{"formula": "freestanding (0001)-oriented α-Al2O3 (corundum structure, R-3c) film 7 cation layers thick", "case": "indexed on a 4.8 × 4.8 × 13.0 Å cell, 2×2 cell, bare, doped with 1 Y for Al per 78 Å² cell, dopants in the outermost cation layer", "xc": "r2SCAN+rVV10", "remark": "this method missed its lab check", "E_seg (vs. film center, negative = favorable) [eV per Y]": -2.098}
{"formula": "substrate-free Hf0.5Zr0.5O2 film 6 cation layers thick, cut parallel to the (101) plane of the tetragonal P42/nmc crystal", "case": "indexed on a 3.6 × 3.6 × 5.2 Å cell, Hf and Zr in alternate planes, bare, doped with 2 Y for Hf and 1 O vacancy per 45 Å² cell, dopants in the outermost cation layer", "xc": "LDA on r2SCAN+rVV10 geometries", "remark": "the same calculation in r2SCAN+rVV10 missed its lab check; the doped film is only metastable; the doped film is only metastable with the dopants in the middle", "E_seg (vs. film center, negative = favorable) [eV per Y]": -0.588}
{"formula": "substrate-free HfO2 film 6 cation layers thick, cut parallel to the (001) plane of the monoclinic P21/c crystal", "case": "2×1 cell, bare, doped with 2 Y for Hf and 1 O vacancy per 53 Å² cell, dopants in the second cation layer", "xc": "r2SCAN on r2SCAN+rVV10 geometries", "remark": "the same calculation in r2SCAN+rVV10 missed its lab check; includes a move of the O vacancy to the surface; the doped film is only metastable with the dopants in the middle", "E_seg (vs. film center, negative = favorable) [eV per Y]": -0.446}